First-principles data

According to PBE0-D3(BJ)//ωB97X-D3(BJ), the dissociation of SiFI into SiI and F in the gas phase (remark: not checked against measurements) has a bond dissociation energy at 0 K of 5.93 eV.
At the transition-state theory on ωB97M(2)//PBE0-D3(BJ) level, the gas-phase reaction Ta(NtBu)(OiPr)3 → Ta(NtBu)(OH)(OiPr)2 + propene (remark: not checked against measurements) shows a log10 of the high-pressure rate constant in s⁻¹ (200 °C) of -14.3, a log10 of the high-pressure rate constant in s⁻¹ (300 °C) of -9.3 and a log10 of the high-pressure rate constant in s⁻¹ (400 °C) of -5.7.
According to LDA, Gd-substituted wurtzite Al0.67Sc0.33N (2.08% cation-site substitution) (stress-free, one quasi-random Al31Sc16GdN48 cell) (remark: the same calculation in r2SCAN+rVV10 missed its lab check) has an optical permittivity perpendicular to c of 5.47 and an optical permittivity along c of 5.74.
According to HSE06 on r2SCAN geometries, an O atom (bonded to 1 Ga and 3 Zn; 2.80 Å from the defect) at an O vacancy (charge +2; the missing O was bonded to 1 Ga and 3 Zn; nearest metals Zn at 2.1 Å, Zn at 2.2 Å, Zn at 2.3 Å, Ga at 2.4 Å and Zn at 3.5 Å) in a-GaZnO (Ga:Zn = 1:5) (remark: such values missed their lab check; a learned potential made the glass; includes a lasting rearrangement of the glass; the sign means little, as η is near 1) has a quadrupole coupling C_Q of ¹⁷O of 3.63 MHz.